{"compound": "CaF2", "space_group": "Fm-3m, no. 225", "system": "lanthanum–vacancy defect pair (La_Ca–V_Ca), minimum-energy configuration at every charge state", "method": "HSE06 hybrid DFT", "remark": "not checked against measurements", "acceptor ionization energy (−/0) [eV]": 1.44, "shift per unit pressure of the (0/-1) defect level measured from the valence band edge, ET − EV [meV/GPa]": 33, "pressure coefficient of the energy separation from the (0/-1) level up to the CBM [meV/GPa]": 43}
{"compound": "amorphous mixed oxide of indium, gallium and zinc in the atomic proportions 1:1:2", "system": "O atom (bonded to 1 In, 1 Ga and 1 Zn; 3.05 Å from the defect) at an O vacancy holding one H (charge +1; as H on metal; the missing O was bonded to 1 Ga and 3 Zn; nearest metals Zn at 1.8 Å, Zn at 1.8 Å, Zn at 2.2 Å, Ga at 2.7 Å and Zn at 3.3 Å)", "method": "r2SCAN meta-GGA", "remark": "such values missed their lab check; a learned potential made the glass", "nuclear quadrupole coupling constant C_Q of ¹⁷O [MHz]": 4.05, "EFG asymmetry parameter η": 0.31}
{"compound": "near-interface V_Si under pseudomorphic Ge on the (001) face of Si", "system": "2.1 Å deep on the Si side of interface 1, 4 Si bonds at the site", "method": "HSE06 hybrid DFT", "remark": "one site in one model; one charge is only metastable; the defect moves or rebonds away from this site; a nearby site is lower; a lower state of another sort isn't counted; this method missed its lab check", "E(0/-1) − EV, with EV of Ge [eV]": -0.76, "trap depth below the Ge conduction band, 0/-1 transition [eV]": 1.21, "E(0/-1) − EV, with EV of Si [eV]": 0.20, "trap depth below the Si conduction band, 0/-1 transition [eV]": 0.93}
{"compound": "gas-phase proton-transfer reaction SiH3Br + H2 → SiH4 + HBr", "method": "ωB97X-D3(BJ)", "d(Si-Br) for the reacting bond of reactant 1 [Å]": 2.21, "MBO of the reacting Si–Br bond in reactant 1": 1.13, "Si Hirshfeld charge (first reactant) [e]": 0.31, "length of the reacting H–H bond in the second reactant [Å]": 0.76, "Mayer bond order of the reacting H–H bond in the second reactant": 1.00}
{"compound": "gaseous GaH(OH2)", "system": "name: aquahydridogallium", "method": "binary-encounter-Bethe (BEB) theory on G0W0 levels//ωB97X-D3(BJ)", "remark": "not checked against measurements", "total ionisation cross section σ_ion for 8 eV electrons [Å²]": 0.132, "total ionisation cross section σ_ion for 10 eV electrons [Å²]": 0.824, "total ionisation cross section σ_ion for 12 eV electrons [Å²]": 1.42, "total ionisation cross section σ_ion for 15 eV electrons [Å²]": 2.37, "total ionisation cross section σ_ion for 20 eV electrons [Å²]": 3.74, "total ionisation cross section σ_ion for 30 eV electrons [Å²]": 5.51}
{"compound": "amorphous mixed oxide of indium, gallium and zinc in the atomic proportions 5:1:6", "system": "In atom (with a share of the trapped electrons; neighbours O at 2.14, 2.21 and 2.25 Å; nearest metal Zn at 2.72 Å; 1.44 Å from the defect) at an O vacancy with one H 2.1 Å away (charge -1; as H on metal; the missing O was bonded to 2 In and 2 Zn; the metals nearest to the vacant site are In at 1.4 Å, Zn at 2.2 Å, Zn at 2.6 Å, Zn at 2.7 Å and In at 2.7 Å)", "method": "HSE06 on r2SCAN geometries", "remark": "such values missed their lab check, which had only other elements; a learned potential made the glass; the structure isn't a minimum in HSE06; it may ionize in a larger cell; metals trap two of the electrons, and in HSE06 such forms are almost never as stable as charge +1; the sign means little, as η is near 1", "quadrupole coupling constant C_Q of ¹¹⁵In [MHz]": 196, "EFG asymmetry parameter η": 0.87}
{"compound": "amorphous Al2O3 on monolayer MoS2", "system": "S atom (bonded to 1 S at 2.02 Å and 3 Mo at 2.39 to 2.40 Å; bonded to the added S; 1.4 Å into the monolayer MoS2 from the interface) at S on O's site (charge +2; 0.6 Å into the amorphous Al2O3 from the interface) in a stack", "method": "HSE06 ΔSCF on HSE06+D3(BJ) geometries", "remark": "atoms' shifts narrowly missed their lab check; one small model of the interface; includes a wider rearrangement of the stack; atoms move off their sites", "S 2p core-level binding energy shift, referenced to the mean line inside monolayer MoS2 without the defect [eV]": 2.44}
{"compound": "AlSb", "space_group": "F-43m, no. 216", "system": "struck Sb lattice atom, primary knock-on atom with 4 bonds to Al, given 14.3 eV of kinetic energy along [1 0.08 0.09], 55° from head-on with a bonded neighbor, aimed 1.6 Å wide of the Al atom 4.9 Å ahead, one 144-atom simulation at 0 K", "method": "HSE06 on r2SCAN geometries", "remark": "not checked against measurements", "maximum potential energy along the trajectory relative to the perfect crystal [eV]": 12.03}
{"compound": "rutile GeO2", "system": "oxygen vacancy (V_O), M_tot = 1 μ_B at q = +1, M_tot = 0 μ_B at q = 0", "method": "r2SCAN + one-dimensional multiphonon theory with HSE06 coupling", "remark": "one charge is never the lowest (negative U); near or past the s-wave limit, so it only shows fast capture; such values missed their lab check badly, and real capture can be far faster", "σn (direct multiphonon, 300 K, q = +1) [cm²]": 2.1e-12}
{"compound": "gas-phase proton-transfer reaction TaCl3I2 + HI → TaCl2I3 + HCl", "method": "ωB97X-D3(BJ)", "d(Ta-Cl) for the reacting bond of reactant 1 [Å]": 2.27, "MBO of the reacting Ta–Cl bond in reactant 1": 1.21, "Ta Hirshfeld charge (first reactant) [e]": 0.48, "R_H–I (reacting bond in reactant 2) [Å]": 1.61, "Mayer bond order in reactant 2 of the H–I bond involved in the reaction": 0.99}
{"compound": "elementary step Si3H8* → SiH3SiH2* + SiH3* over the Si termination of NbSi2(10-12) in the presence of preadsorbed niobium (16.9 atoms/nm²)", "system": "slab cell with a surface area of 1.53 nm²", "method": "optB88-vdW//rev-vdW-DF2", "remark": "the same calculation in rev-vdW-DF2 missed its lab check on clean surfaces' barriers; the surface itself rearranges; the layer rearranges into a lower form than its reference; an adsorbed state may be short-lived; the layer is metastable; only an estimate, as no saddle converged; a reactant or product has no intact minimum", "reverse reaction barrier with respect to separately adsorbed products [eV]": 2.59}
{"compound": "pristine AlN(10-10)", "system": "ordered monolayer of the phosphonic acid C4H11O3P (R-PO(OH)2 → RPO3H* + H*, R = butyl, H* on a surface anion), 2-molecule cell, 2.59 molecules/nm²", "method": "r2SCAN+rVV10 on rev-vdW-DF2 geometries", "remark": "this kind of calculation missed its lab check; such changes were mostly too negative; protons moved, so the layer isn't quite the equation's product", "ΔΦ (vacuum level shift, no band bending) [eV]": 1.04}
{"compound": "a Ga vacancy with added H near the interface of Si3N4 on the polar faces of Al0.25Ga0.75N", "system": "3.2 Å into the Al0.25Ga0.75N from interface 1, the metal face, (0001), of Al0.25Ga0.75N against Si3N4", "method": "r2SCAN meta-GGA", "remark": "one site in one model; one charge is only metastable; a broken-symmetry spin state; the same calculation in HSE06 missed its lab check", "Et − Ev (+1/0), Al0.25Ga0.75N [eV]": -1.20}
{"compound": "RuO2", "space_group": "P4_2/mnm, no. 136", "system": "(001) cleavage, rutile-type, interlayer spacing 1.55 Å at the cleavage plane, Ru and O in the top layer of each surface", "method": "r2SCAN meta-GGA", "remark": "alternating moments, which are left out, would lower it", "energy per unit area to pull the two half-crystals rigidly apart by 0.15 Å [J m-2]": 0.266, "energy per unit area to pull the two half-crystals rigidly apart by 0.3 Å [J m-2]": 0.855, "energy per unit area to pull the two half-crystals rigidly apart by 0.41 Å [J m-2]": 1.361, "energy per unit area to pull the two half-crystals rigidly apart by 0.45 Å [J m-2]": 1.547, "energy per unit area to pull the two half-crystals rigidly apart by 0.6 Å [J m-2]": 2.221, "energy per unit area to pull the two half-crystals rigidly apart by 0.8 Å [J m-2]": 2.999}
{"compound": "ZrSi2", "space_group": "Cmcm, no. 63", "system": "free-standing [001] NW (diameter 1.56 nm), 42-atom Zr14Si28 repeat unit, axial transport at 300 K", "method": "r2SCAN meta-GGA", "remark": "not checked against measurements; partly reconstructed from the ideal cut", "ballistic conductance [G₀]": 8.55, "ballistic conductance per unit cross-sectional area [×10¹⁵ S/m²]": 0.345, "per-area ballistic conductance ratio (G/A)/(G/A)_bulk": 0.923, "conductivity relative to bulk at the same constant relaxation time": 0.383}
{"compound": "MgZnSe2", "space_group": "P-4m2", "system": "Ti on Zn's site, an ordered alloy", "method": "DD-RSH-CAM", "remark": "this method missed its lab check on levels", "zero-phonon line (ZPL) for hole capture at q = 0 [eV]": 1.94, "reorganization energy for hole capture by the q = 0 defect [eV]": 0.46, "average phonon energy for hole capture in charge state 0 [meV]": 29, "lower-bound estimate of the Huang–Rhys parameter S for hole trapping in charge state 0": 15.8, "classical activation energy for non-radiative capture of a hole by the defect with charge 0 [eV]": 1.21, "emission maximum assuming radiative hole capture by a center of charge 0 [eV]": 1.48}
{"compound": "single Br_N substitution 2.4 Å below the N-terminated (10-11) surface of ε-TaN", "method": "rev-vdW-DF2", "remark": "metastable, as the impurity lies over 1 eV lower away from the site", "height of Br relative to the top atomic plane of the clean surface [Å]": -2.29, "Br off-centering distance [Å]": 0.16, "Br–Ta NN distance [Å]": 2.32, "Br–N NN distance [Å]": 2.72, "Bader net atomic charge Q(Br) [e]": -0.74, "maximum atomic displacement d_max in the host [Å]": 0.43}
{"compound": "MgO", "space_group": "Fm-3m", "system": "Ni on Mg's site, charge -1, spin 1/2, about D2h symmetry, nucleus: Ni with 6 O at 2.15 to 2.26 Å, part of the defect and with the most spin", "method": "HSE06 hybrid DFT", "remark": "not checked against measurements", "CQ(⁶¹Ni) [MHz]": 98.8, "EFG asymmetry parameter η": 0.27}
{"compound": "amorphous Ga-Zn oxide (Ga:Zn = 5:1)", "system": "O atom (neighbours Ga at 1.82 Å (which has 4 O), Ga at 1.83 Å (4 O), Zn at 2.02 Å (5 O)), defect-free, quenched sample 3, 1 eV broadening, energy scale calibrated to ZnO's measured peak", "method": "r2SCAN with a full core hole", "remark": "not checked against measurements; a learned potential made the glass", "absorption cross-section at the only O K-edge peak [Mb]": 1.35}
{"compound": "threefold-coordinated Ga atom with one dangling bond and three As neighbours, near the interface between Al2O3 and In0.5Ga0.5As(110)", "system": "0.8 Å into the In0.5Ga0.5As from interface 2, the lower (110) face of In0.5Ga0.5As against Al2O3, total charge +1, reaction: Ga-H → bare Ga + H in a nearby bond", "method": "r2SCAN meta-GGA", "remark": "one path at one site in one model; the bonds that change differ from those named; only H's modes are counted, with one too many at the saddle; not checked against measurements", "ZPE correction to the forward barrier (H) [eV]": 0.015, "ZPE(TS) − ZPE(initial state), D isotope [eV]": 0.010, "ZPE correction to the reverse activation energy (H) [eV]": 0.003, "zero-point vibrational energy correction to the reverse activation barrier, deuterium isotope [eV]": 0.002, "zero-point energy of the products minus that of the reactants, with hydrogen [eV]": 0.012, "ZPE correction to ΔE_rxn with D in place of H [eV]": 0.008}
{"compound": "reactant complex of the gas-phase protolysis Pt(CH3O)(CH3)(cod) + CH3OH → Pt(CH3O)2(cod) + CH4", "system": "singlet; cod: 1,5-cyclooctadiene", "method": "r2SCAN-D4//ωB97X-D3(BJ)", "remark": "not checked against measurements", "ΔH_298 with respect to the isolated reactants [kJ/mol]": -40.7}
{"compound": "GaN", "system": "germanium–nitrogen defect pair (Ge_Ga–N_i), M_tot = 1 μ_B at q = +1, M_tot = 0 μ_B at q = 0", "method": "HSE06 hybrid DFT", "remark": "such energies were too low in their lab check", "photon energy of vertical emission on electron capture at charge +1, if radiative [eV]": 0.61, "vertical photoionization energy for electron emission from charge state 0 [eV]": 2.21, "vertical PL energy, valence band hole captured by the defect at q = 0 [eV]": 1.00, "vertical optical transition energy for hole ionization at q = +1 [eV]": 2.60}
{"compound": "Sb ad-cluster of 2 atoms on Rh(111)", "system": "no reaction with the surface", "method": "RPBE", "remark": "the same calculation in r2SCAN+rVV10 missed its lab check", "relative energy of the upright or heaped isomer with respect to the flat-lying isomer [eV]": 3.25}
{"compound": "pristine C54 TiSi2(001)", "system": "surface Ti atom (bonded to 8 Si, and to Cl and Si of the adsorbate; level with the adsorbate-free surface's top heavy atom; one of 2 alike) beside intact adsorbed SiCl2, surface coverage 0.64 nm⁻²", "method": "PBEsol ΔSCF on r2SCAN+rVV10 geometries", "remark": "its lab check passed, but had no case like this; the thin slab distorts; the surface is metastable, as it has a lower form; its calibration, in a metal, may not carry over; at best metastable, as a reacted form is lower", "Ti 2p3/2 core-level binding energy relative to EF (calibrated against one experimental peak) [eV]": 453.82}
{"compound": "amorphous indium-zinc oxide (5:1 In:Zn)", "system": "O atom (bonded to 4 In; 3.87 Å from the defect) at interstitial H (charge -1; as H on metal; nearest metals Zn at 1.7 Å, In at 1.9 Å, In at 2.3 Å, In at 3.1 Å and In at 3.4 Å)", "method": "LAK on r2SCAN geometries", "remark": "such values missed their lab check; a learned potential made the glass; usually not the lowest form at this charge", "nuclear quadrupole coupling constant C_Q of ¹⁷O [MHz]": 1.94}
{"compound": "B1-phase AlN with In occupying 12.5% and Gd occupying 12.5% of cation sites", "system": "cell and ions relaxed to zero stress, single Al36In6Gd6N48 SQS cell", "method": "r2SCAN+rVV10", "N effective coordination number": 5.1, "mean bond length at N sites [Å]": 2.081}
{"compound": "amorphous indium-gallium oxide (3:1 In:Ga)", "system": "O atom (of a hydroxyl; neighbours Ga at 1.91 Å (which has 4 O), In at 2.23 Å (6 O); H at 0.995 Å; 1.0 Å from the defect) at interstitial H (charge -1; as a hydroxyl; nearest metals Ga at 2.3 Å, In at 2.7 Å, In at 2.8 Å, In at 2.9 Å and In at 3.1 Å)", "method": "HSE06 on r2SCAN geometries", "remark": "such values missed their lab check; a learned potential made the glass; metals trap two of the electrons, and in HSE06 such forms are almost never as stable as charge +1; includes a lasting rearrangement of the glass; the sign means little, as η is near 1", "nuclear quadrupole coupling constant C_Q of ¹⁷O [MHz]": -3.39, "EFG asymmetry parameter η": 0.93}
{"compound": "Al2Au", "space_group": "Fm-3m, no. 225", "system": "isolated 1.1 nm thick (100) slab, 7 atomic planes thick, aluminum outermost on each side", "method": "PBEsol on rescaled r2SCAN geometries", "Fermi-level DOS per atom [states/(eV atom)]": 0.376}
{"compound": "zinc-blende AlAs", "space_group": "F-43m", "system": "O on As's site next to interstitial H, charge 0, atom: As with 4 Al at 2.47 to 2.50 Å, 3.8 Å from the defect", "method": "HSE06 ΔSCF on r2SCAN geometries", "remark": "such values missed their lab check; one k-point can split like atoms by about 0.3 eV", "As 3d XPS chemical shift relative to the defect-free host [eV]": 0.12}
{"compound": "[Ir(C3H4N2)(H2O)5]³⁺ complex in water", "system": "octahedral, singlet, ligand bound by 1 ring N, protonated at ring N; ligand, in any protonation state: pyrazole", "method": "ωB97M-V/SMD//B3LYP-D4 with no outer waters", "HOMO energy [eV]": -9.767, "LUMO level (possibly a diffuse orbital) [eV]": 0.202, "continuum-model energy of solvation [kJ/mol]": -1866.8, "electric dipole moment μ (centre-of-mass origin) [D]": 11.08}
{"compound": "amorphous Si2N2O with 1.7 NH2, 3.4 OH and 3.4 NH per nm²", "system": "etch step (*NH)2(*O)Si(OH) + HCl(g) → (*NH)2(*O)SiCl + H2O(g) (HCl replacing OH), at the Si that starts bonded to O at 1.62, O at 1.66, N at 1.70 and N at 1.73 Å, whose 1.62 Å bond breaks, 1.18 nm² cell", "method": "HSE06-D3(BJ)//r2SCAN+rVV10", "remark": "not checked against measurements; a proton is already shared or passed in the adsorbed state; one patch of a glass that a learned potential made; one site of one small amorphous model; the surface is metastable, as it has a lower form", "E_ads of the reactant (negative if bound) [eV]": -0.84}
{"compound": "reactant complex of the gas-phase ligand exchange Nb((CH3)3CN)(N(CH3)2)3 + Al(CH3)2Cl → Nb((CH3)3CN)(N(CH3)2)2Cl + Al(N(CH3)2)(CH3)2", "system": "singlet state", "method": "PW6B95-D3(BJ)//ωB97X-D3(BJ)", "remark": "not checked against measurements", "ΔH_298 with respect to the isolated reactants [kJ/mol]": -154.7}